{"compound": "rubidium gold iodide (Rb2AuI)", "space_group": "Cmcm, #63", "method": "r2SCAN+SOC", "mean electron effective mass [m_e]": 0.65}
{"compound": "LiIBr2", "space_group": "R-3m, #166", "method": "DFT-PBEsol", "mean electron effective mass [m_e]": 0.33}
{"compound": "Hg3Al3S3IBr2", "space_group": "P31m", "method": "DFT (LDA)", "mean electron effective mass [m_e]": 0.25}
{"compound": "Ag2TeF6", "space_group": "R-3", "method": "rVV10", "mean electron effective mass [m_e]": 1.61}
{"compound": "CsKPdI3Cl", "space_group": "Pm", "method": "DFT-PBEsol", "mean electron effective mass [m_e]": 0.66}
{"compound": "GeSi4C5", "space_group": "I-4", "method": "DFT-PBEsol", "remark": "doubtful", "mean electron effective mass [m_e]": 0.29}
{"compound": "lead calcium sulfide (PbCaS2)", "space_group": "R-3m, #166", "method": "DFT-PBEsol", "mean electron effective mass [m_e]": 0.26}
{"compound": "CuHg2AlS4", "space_group": "I-42m", "method": "OFR2", "mean electron effective mass [m_e]": 0.08}
{"compound": "scandium aluminum silver selenide (Sc2Al3AgSe8)", "space_group": "Imm2, #44", "method": "DFT (LDA)", "remark": "doubtful: the gap is so narrow that the bands may be inverted", "mean electron effective mass [m_e]": 0.17}
{"compound": "LiAuPbTe2", "space_group": "P2/c", "method": "DFT-r2SCAN", "mean electron effective mass [m_e]": 0.39}
{"compound": "MgHg2STe2", "space_group": "P3m1, #156", "method": "rMGGAC", "mean electron effective mass [m_e]": 0.12}
{"compound": "indium gallium aluminum phosphide (InGa3Al3P7)", "space_group": "R3m, #160", "method": "r2SCAN-L", "mean electron effective mass [m_e]": 0.41}
{"compound": "CsRbSb2STe3", "space_group": "P1", "method": "AM05", "mean electron effective mass [m_e]": 1.06}
{"compound": "AlB2P2Sb", "space_group": "P3m1, #156", "method": "DFT (LDA)", "mean electron effective mass [m_e]": 0.34}
{"compound": "rubidium sodium rhodium iodide (Rb2NaRhI6)", "space_group": "P-3m1, #164", "method": "DFT (LDA)", "remark": "doubtful", "mean electron effective mass [m_e]": 0.62}
{"compound": "Y3O4Br", "space_group": "P4/mmm, #123", "method": "DFT-PBEsol", "mean electron effective mass [m_e]": 0.40}